Compound & Case & Functional & Remark & Result \\
\hline
aqueous-phase acidic hydrolysis of the silicon–nitrogen bond by H$_3$O⁺ in silicon nitride modeled as the Si(NH$_2$)$_2$(OH)-N(SiH$_3$)$_2$ cluster & 3 further explicit waters, etchant at 1 mol/L, associative path & ωB97M-V/C-PCM//B3LYP-D4 & this method missed its lab check; the change with temperature is unreliable; probably overstates the barrier, as another protonated group would leave first; ωB97M-V's Si-N barriers are far below those from measured etch rates & log10 of the Eyring rate constant per bond (s⁻¹) at 80 °C and 1 M etchant 0.3; log10 of the Eyring rate constant per bond (s⁻¹) at 160 °C and 1 M etchant 2.2 \\
reaction in water in which H$_2$SO$_5$ oxidizes the Si–C bond of SiF$_3$-CH$_3$ (a molecular model of an organosilicate low-k material) & 3 further explicit waters, etchant at 1 mol/L, its parts already together, multistep oxidation & r²SCAN-D4/SMD//B3LYP-D4 & this method missed its lab check; the change with temperature is unreliable; B3LYP-D4 and ωB97M-V disagree, so the saddle may be misplaced & common logarithm of the transition-state theory (TST) rate per bond per second with 1 molar pre-associated etchant at 80 °C -3.2; common logarithm of the transition-state theory (TST) rate per bond per second with 1 molar pre-associated etchant at 130 °C -2.4 \\
the aqueous cleavage of the Si-N bond of Si(NH2)2-NH in the ring Si(NH2)2NH(SiH2NH)2 (a cluster model of silicon nitride) by H3PO4 & 3 further explicit waters, etchant at 1 mol/L, associative path & LC-ωPBE-D3(BJ)/SMD//B3LYP-D4 & this method missed its lab check; the change with temperature is unreliable; ωB97M-V's Si-N barriers are far below those from measured etch rates & log10 of the Eyring rate constant per bond (s⁻¹) at 80 °C and 1 M etchant 10.6; log10 of the Eyring rate constant per bond (s⁻¹) at 160 °C and 1 M etchant 9.7 \\
Si(OH)$_3$-NH$_2$ + H2O reaction in aqueous solution (Si–N cleavage, silicon nitride cluster model) & 6 further explicit waters, in pure water, associative path & PBE0-D3(BJ)/SMD//B3LYP-D4 & this method missed its lab check; the change with temperature is unreliable; ωB97M-V's Si-N barriers are far below those from measured etch rates & log10 k (Eyring, per bond, k in s⁻¹, 80 °C, pure water) 5.4; log10 k (Eyring, per bond, k in s⁻¹, 160 °C, pure water) 4.9 \\
water-induced Ge–H bond scission in the Ge(GeH$_3$)(OH)$_2$–H cluster model of Ge in aqueous media & 3 further explicit waters, in pure water, associative path & LC-ωPBE-D3(BJ)/SMD//B3LYP-D4 & this method missed its lab check; the change with temperature is unreliable; ωB97M-V's barriers for Ge and SiGe are far above those from measured etch rates & log10 k (Eyring, per bond, k in s⁻¹, 80 °C, pure water) -10.9; log10 k (Eyring, per bond, k in s⁻¹, 160 °C, pure water) -8.2 \\
aqueous cleavage of the Si-O bond of Si(OCH3)2(CH2OC(O)(C(CH3)(=CH2)))-OCH3 by acid hydrolysis with H3O⁺ & 3 further explicit waters, etchant at 1 mol/L, associative path & r²SCAN-D4/SMD//B3LYP-D4 & this method missed its lab check; the change with temperature is unreliable; probably too high, as the hydronium must stay beside the bond & log10 of the Eyring rate constant per bond (s⁻¹) at 80 °C and 1 M etchant 1.9; log10 of the Eyring rate constant per bond (s⁻¹) at 160 °C and 1 M etchant 2.1 \\
Si–N bond-breaking step in wet etching of silicon nitride by aqueous HF$_2$⁻ (Si(OH)-NH at one corner of a Si$_4$(NH)$_6$ cage cluster, H at the others) & 3 further explicit waters, etchant at 1 mol/L, direct path with no adduct & LC-ωPBE-D3(BJ)/SMD//B3LYP-D4 & this method missed its lab check; the change with temperature is unreliable; ωB97M-V's Si-N barriers are far below those from measured etch rates & log10 of the Eyring rate constant per bond (s⁻¹) at 80 °C and 1 M etchant 6.3 \\
HO$_2$⁻ oxidation of the silicon–hydrogen bond of SiH$_3$-H in aqueous medium & 3 further explicit waters, etchant at 1 mol/L, multistep oxidation & ωB97M-V/C-PCM//B3LYP-D4 & this method missed its lab check; the change with temperature is unreliable & log10 of the Eyring rate constant per bond (s⁻¹) at 80 °C and 1 M etchant 0.6 \\
the aqueous oxidation of the Si-H bond of Si(SiH3)3-H (a cluster model of silicon) by peracetic acid & 3 further explicit waters, etchant at 1 mol/L, one-step oxidation & r²SCAN-D4/SMD//B3LYP-D4 & this method missed its lab check; the change with temperature is unreliable; B3LYP-D4 and ωB97M-V disagree, so the saddle may be misplaced & log10 of the Eyring rate constant per bond (s⁻¹) at 80 °C and 1 M etchant 0.1 \\
oxidation of the Ge–Si bond in the SiGe cluster model GeH(SiH$_3$)(OH)-SiH$_3$ by HO$_2$⁻ in water & 3 further explicit waters, etchant at 1 mol/L, multistep oxidation & LC-ωPBE-D3(BJ)/SMD//B3LYP-D4 & this method missed its lab check; the change with temperature is unreliable; ωB97M-V's barriers for Ge and SiGe are far above those from measured etch rates & log10 of the Eyring rate constant per bond (s⁻¹) at 80 °C and 1 M etchant 1.4 \\
Si(CH$_3$)(NH$_2$)$_2$–NHSiH$_3$ + H2O (aqueous Si–N cleavage assisted by H$_3$PO$_4$, SiCN cluster model) & 3 further explicit waters, etchant at 1 mol/L, associative path & r²SCAN-D4/SMD//B3LYP-D4 & this method missed its lab check; the change with temperature is unreliable; probably overstates the barrier, as another protonated group would leave first; ωB97M-V's Si-N barriers are far below those from measured etch rates & log10 of the Eyring rate constant per bond (s⁻¹) at 80 °C and 1 M etchant 7.2; log10 of the Eyring rate constant per bond (s⁻¹) at 160 °C and 1 M etchant 7.8 \\
breaking of the Al-O bond in [Al(OH)$_3$-OSi(OH)$_3$]⁻ (a model cluster for aluminum silicate) by HCl in aqueous solution & 3 further explicit waters, etchant at 1 mol/L, its parts already together, a path on which the metal first binds the new group & PBE0-D3(BJ)/SMD//B3LYP-D4 & this method missed its lab check; the change with temperature is unreliable; the metal has fewer neighbors than in many solids, so may react far more easily than its film; the metal may hold too few waters; ωB97M-V's barriers on metals are below measured ones; forms with a further bridge, which can be much lower, were left out & common logarithm of the transition-state theory (TST) rate per bond per second with 1 molar pre-associated etchant at 80 °C 4.8 \\
aqueous cleavage of the Si-C bond of Si(OH)3-CH2SiH3 (a cluster model of SiC or SiCO) by OH⁻ with N(CH3)4⁺ & 3 further explicit waters, etchant at 1 mol/L, its parts already together, associative path & LC-ωPBE-D3(BJ)/SMD//B3LYP-D4 & this method missed its lab check; the change with temperature is unreliable & common logarithm of the transition-state theory (TST) rate per bond per second with 1 molar pre-associated etchant at 80 °C -4.5 \\
HCl-induced scission of the Ge–O linkage of GeH$_3$-OH in the aqueous phase & 3 further explicit waters, etchant at 1 mol/L, its parts already together, associative path & ωB97M-V/C-PCM//B3LYP-D4 & this method missed its lab check; the change with temperature is unreliable & common logarithm of the transition-state theory (TST) rate per bond per second with 1 molar pre-associated etchant at 80 °C 8.3 \\
Si–N bond cleavage by aqueous OH⁻ in the silicon nitride cluster model Si(OH)$_2$F-NHSiH$_3$ & 3 further explicit waters, etchant at 1 mol/L, associative path & LC-ωPBE-D3(BJ)/SMD//B3LYP-D4 & this method missed its lab check; the change with temperature is unreliable; ωB97M-V's Si-N barriers are far below those from measured etch rates & log10 of the Eyring rate constant per bond (s⁻¹) at 80 °C and 1 M etchant 5.0 \\
the aqueous cleavage of the Si-N bond of Si(NHSiH3)2(OH)-NHSiH3 (a cluster model of silicon nitride) by HF2⁻ with NH4⁺ & 3 further explicit waters, etchant at 1 mol/L, its parts already together, associative path & ωB97M-V/C-PCM//B3LYP-D4 & this method missed its lab check; the change with temperature is unreliable; ωB97M-V's Si-N barriers are far below those from measured etch rates & common logarithm of the transition-state theory (TST) rate per bond per second with 1 molar pre-associated etchant at 80 °C 1.5 \\